Simulation summary

SrY2S4 (space group Pnma, no. 62) by r²SCAN + spin-orbit coupling → valence spin splitting 0.00 meV, valence spin splitting coefficient α 0.00 eV Å, conduction spin splitting 0.00 meV, conduction spin splitting coefficient α 0.00 eV Å